{"compound": "CsCl-type iron monosilicide", "method": "r2SCAN+rVV10", "magnetic moment [μ_B/atom]": 0.00, "lab value": "FeSi (phase not stated): saturation moment per atom 0.1 μB (5 K, disordered alloy, per Fe atom, magnetisation measurements)"}
{"compound": "cubic U3BaCs4O12", "space_group": "Im-3", "method": "r2SCAN", "average sound velocity vm [km s⁻¹]": 2.82, "maximum sound velocity over all directions [km s⁻¹]": 4.57, "minimum acoustic velocity v_min over all propagation directions [km s⁻¹]": 2.35, "polycrystalline acoustic impedance [MRayl]": 30.2, "amorphous limit of the lattice thermal conductivity at 300 K from the Cahill model [W/mK]": 0.70}
{"compound": "9R perovskite barium metasilicate", "method": "r2SCAN", "theoretical E_gap [eV]": 4.33}
{"compound": "cubic TlNaCs2F6", "space_group": "Fm-3m", "method": "r2SCAN", "atomic volume [Å³ per atom]": 18.2}
{"compound": "antifluorite dipotassium hexachlororhenate", "method": "r2SCAN", "theoretical E_gap [eV]": 1.73}
{"compound": "rhombohedral Ba2Si2O5Cl2", "space_group": "R32", "method": "optB86b-vdW", "mass density [g/cm3]": 3.81, "energy relative to the most stable decomposition products [meV per atom]": 46}
{"compound": "ZnMnO2", "space_group": "I-42d", "method": "r2SCAN+U with spin-orbit coupling", "weak moment m_WFM per magnetic atom [μB]": 0.003, "magnetic canting angle θ [deg]": 0.03}
{"compound": "monoclinic AuCuRb2I6", "space_group": "C2/m", "method": "r2SCAN+rVV10", "mass density [g/cm3]": 5.18, "energy relative to the most stable decomposition products [meV per atom]": 12, "E_coh [eV atom⁻¹]": 2.60}